When substitutional C on the Si site at the Si-terminated CoSi$_2$(111)/Ru(0001) coincidence interface (most stable site, one solute atom per 0.86 nm², matched at 7:13 surface cells, rotated by 5.2°, Ru strained by 2% and 2%) is calculated with r2SCAN (remark: an idealized interface, with no sites tried inside the Ru), the distance between the carbon solute and its closest cobalt neighbor is 1.92 Å, the distance between the carbon solute and its closest ruthenium neighbor is 1.95 Å, the distance between the carbon solute and its closest silicon neighbor is 2.48 Å, the net Bader charge of the C solute is -0.85 e and the volume of the Voronoi polyhedron around the C solute is 9.8 Å3.
When C replacing Si at the coincidence-lattice interface between Si-terminated CoSi$_2$(111) and Ta-terminated TaN(0001) in the WC structure (most stable site, one solute atom per 0.86 nm², matched at 7:12 surface cells, rotated by 10.9°, TaN strained by -2.2% and -2.2%) is calculated with r2SCAN (remark: an idealized interface, with no sites tried inside the TaN), the distance between the carbon solute and its closest cobalt neighbor is 1.97 Å, the distance between the carbon solute and its closest silicon neighbor is 2.07 Å, the distance between the carbon solute and its closest tantalum neighbor is 2.08 Å, the net Bader charge of the C solute is -1.61 e and the volume of the Voronoi polyhedron around the C solute is 10.6 Å3.
We ran r2SCAN on C in an interstitial site at the commensurate B20 CoSi(001)/TiN(111) interface with Ti termination on the TiN side (most stable site, one solute atom per 1.15 nm², matched at 6:15 surface cells, rotated by 0°, TiN strained by 1.5% and -2.4%) (remark: an idealized interface, with no sites tried inside the TiN; the host has moments that may be an artifact; the interface was relaxed in a higher electronic state) and found that its distance between the carbon solute and its closest cobalt neighbor is 1.83 Å, its distance between the carbon solute and its closest titanium neighbor is 2.01 Å, its distance between the carbon solute and its closest silicon neighbor is 2.04 Å, its net Bader charge of the C solute is -1.78 e and its volume of the Voronoi polyhedron around the C solute is 8.6 Å3.